First-principles data

isolated Co adatom on Ru(0001) with 25% Zn in the top layer; RPBE (remark: not checked against measurements; the added element's arrangement is assumed); lowest-barrier direction's hop activation energy: 0.813 eV
isolated Rh atom on 2×1-reconstructed Si(100) with each dimer atom capped by one H; rev-vdW-DF2 (remark: the same calculation in r2SCAN+rVV10 missed its lab check on barriers; the adatom is metastable, as it's lower once it enters or rearranges the surface; it may sink or react before it hops; it lies within the top layers, so is no ordinary adatom; relaxed in another spin state, of nearly the same energy); lowest-barrier direction's hop activation energy: 0.688 eV
Os adatom on Cu(100); DFT-PBEsol (remark: the same calculation in r2SCAN+rVV10 missed its lab check on barriers); lowest-barrier direction's hop activation energy: 1.146 eV; exchange diffusion barrier with a surface atom: 0.594 eV